First-principles data

[optB88-vdW//rev-vdW-DF2] c-CH(CH3)CH2CH2CH2CH2/Ir(211) (remark: the same calculation in rev-vdW-DF2 missed its lab check): E_ads (negative if bound) = -0.95 eV, formation energy with CH4(g) and H2(g) as reference states = 3.07 eV
[rev-vdW-DF2] SiCl4 adsorbed on Si-terminated tetragonal MoSi2(112) (remark: this method missed its lab check): E_ads (negative if bound) = -0.41 eV, formation energy referenced to gas-phase HCl, SiH4 and H2 = -3.56 eV
[RPBE-D3//r2SCAN+rVV10] Hf(OEt)4 adsorbed on amorphous SiO2 with 4.1 Si-CH3 per nm², intact molecule, surface coverage 0.34 nm^-2 (remark: not checked against measurements; one small patch, and a learned potential made the glass; counts from the monomer, though the vapour can be largely dimers): adsorption energy E_ads (negative = exothermic) = -0.82 eV
[ωB97M-V//r2SCAN+rVV10] Pd(acac)2 on α-Al2O3(0001) bearing 15.3 nm⁻² bridging OH, intact molecule, surface coverage 0.73 nm^-2 (remark: not checked against measurements): adsorption energy E_ads (negative = exothermic) = -1.75 eV
[rev-vdW-DF2] Zr(NEtMe)4 adsorbed on bare C54-TiSi2(001), intact molecule, surface coverage 0.64 nm^-2 (remark: not checked against measurements; the thin slab distorts; the surface is metastable, as it has a lower form; a bond of the surface opens): adsorption energy E_ads (negative = exothermic) = -3.08 eV
[r2SCAN+rVV10//rev-vdW-DF2] CH2CHCCH adsorbed on Si-terminated IrSi(011) (axes b < a < c) (remark: the same calculation in rev-vdW-DF2 missed its lab check): E_ads (negative if bound) = -3.23 eV, formation energy with CH4(g) and H2(g) as reference states = 4.40 eV
[RPBE//rev-vdW-DF2] Si(CH3)3(OH)/Ru(0001) adsorption system (remark: the same calculation in rev-vdW-DF2 missed its lab check): E_ads (negative if bound) = 0.08 eV, formation energy referenced to gas-phase CH4, SiH4, H2O and H2 = 0.40 eV
[RPBE//rev-vdW-DF2] MoHCp(CO)3 adsorbed on Mo(110) (remark: the same calculation in rev-vdW-DF2 missed its lab check; some starts fell apart, so it may be short-lived): E_ads (negative if bound) = -2.89 eV, ΔEf [Mo(s), CH4(g), H2O(g), H2(g) reference] = 9.29 eV
[r2SCAN+rVV10] CHF3 adsorbed on a free monolayer of MoS2, with one top S in 16 missing, coverage 0.72 per nm², intact (remark: not checked against measurements): adsorption energy E_ads (negative = exothermic) = -0.23 eV
[RPA@PBEsol//r2SCAN+rVV10] H2O adsorbed on diamond(111), with one H on each top C atom, coverage 1.14 per nm², intact (remark: not checked against measurements): adsorption energy E_ads (negative = exothermic) = -0.05 eV
[RPBE//rev-vdW-DF2] CH3NH2 on Al-terminated RuAl(100) (remark: the same calculation in rev-vdW-DF2 missed its lab check; the program warned about an electronic state): E_ads (negative if bound) = -0.62 eV, formation energy referenced to gas-phase CH4, NH3 and H2 = 0.54 eV
[rev-vdW-DF2] atomic Cl adsorbed on Co/Si-terminated CoSi(100) precovered with 8.5 Cl per nm², periodic surface cell of 1.17 square nanometres (remark: this method missed its lab check on clean surfaces; the surface itself rearranges; the layer rearranges into a higher form than its reference, and a lower one may exist): E_ads (negative if bound) = -2.03 eV, change in adsorption energy relative to the clean surface (positive = weaker binding) = 1.42 eV
[RPBE-D3//r2SCAN+rVV10] SiHMe3 adsorbed on hydroxylated monoclinic ZrO2(-111), with 4.5 bridging OH per nm², intact molecule, surface coverage 0.75 nm^-2 (remark: not checked against measurements): adsorption energy E_ads (negative = exothermic) = -0.69 eV
[RPA+rSE@PBEsol//r2SCAN+rVV10] AlMe3 adsorbed on amorphous Si3N4 with 4.3 F and 4.3 NH per nm², coverage 0.86 per nm², intact (remark: not checked against measurements; one small patch, and a learned potential made the glass; counts from the monomer, though the vapour can be largely dimers; the surface is metastable, as it has a lower form): adsorption energy E_ads (negative = exothermic) = -1.01 eV
[RPBE-D3//r2SCAN+rVV10] Hf(NMe2)4 adsorbed on 4H-SiC(0001), with one OH on each top Si atom, intact molecule, surface coverage 1.02 nm^-2 (remark: not checked against measurements; an idealized termination; at best metastable, as a reacted form is lower in r2SCAN+rVV10): adsorption energy E_ads (negative = exothermic) = -0.69 eV
[ωB97M-V//r2SCAN+rVV10] Pt(MeCp)Me3 adsorbed on bare β-Ga2O3(010), intact molecule, surface coverage 0.73 nm^-2 (remark: not checked against measurements; partly dissociated, with a bond stretched by over 18%; the surface is metastable, as it has a lower form): adsorption energy E_ads (negative = exothermic) = -1.57 eV
[HSE06-D3//r2SCAN+rVV10] SiH2(NHtBu)2 adsorbed on bare Si(100), with buckled dimers (p(2×2)), intact molecule, surface coverage 0.42 nm^-2 (remark: the same calculation in r2SCAN+rVV10 missed its lab check; at best metastable, as a reacted form is lower in r2SCAN+rVV10): adsorption energy E_ads (negative = exothermic) = -2.19 eV
[HSE06-D3//r2SCAN+rVV10] O3 on a Ge(100)-(2×1) slab whose dimers each hold one OH and one H, with all OH on the same side of the row, intact molecule, surface coverage 0.78 nm^-2 (remark: not checked against measurements; at best metastable, as a reacted form is lower in r2SCAN+rVV10; a bond of the surface opens): adsorption energy E_ads (negative = exothermic) = -1.12 eV
[r2SCAN+rVV10//rev-vdW-DF2] SiCl4 adsorbed on Ni/Si-terminated NiSi(111) (remark: the same calculation in rev-vdW-DF2 missed its lab check): E_ads (negative if bound) = -0.44 eV, formation energy referenced to gas-phase HCl, SiH4 and H2 = -3.76 eV
[rev-vdW-DF2] Al(CH3CH(CH2)CH3)3 adsorbed on Al/Ni-terminated NiAl(110) precovered with 7.3 CO per nm², 1.64 nm² cell (remark: this method missed its lab check on clean surfaces; it may split as it lands): E_ads (negative if bound) = -0.67 eV
[RPA@PBEsol//r2SCAN+rVV10] HCl adsorbed on hydroxylated rutile SnO2(110), with 4.7 terminal OH and 4.7 bridging OH per nm², coverage 0.78 per nm², intact (remark: not checked against measurements; depends on the slab's thickness; at best metastable, as a reacted form is lower in r2SCAN+rVV10): adsorption energy E_ads (negative = exothermic) = -0.26 eV
[RPBE-D3//r2SCAN+rVV10] CF2 precursor or gas species adsorbed on hydroxylated anatase TiO2(001), terminal OH site density 4.7/nm², intact molecule, surface coverage 0.78 nm^-2 (remark: not checked against measurements; the gap nearly closes, so it's sensitive to the cell and method; the real surface's reconstruction is left out; a bond of the surface opens): adsorption energy E_ads (negative = exothermic) = -1.08 eV
[optB88-vdW//rev-vdW-DF2] Ta(CH3)3Cl2 on Al-terminated Al3Ta(110) (remark: the same calculation in rev-vdW-DF2 missed its lab check; an adsorbed state has a lower form, perhaps behind a barrier): E_ads (negative if bound) = -0.66 eV, ΔEf [Ta(s), CH4(g), HCl(g), H2(g) reference] = -0.05 eV
[r2SCAN+rVV10//rev-vdW-DF2] CH3CCH on Ni-terminated δ-Ni2Si(100), axes b < a < c (remark: the same calculation in rev-vdW-DF2 missed its lab check): E_ads (negative if bound) = -2.25 eV, formation energy with CH4(g) and H2(g) as reference states = 3.06 eV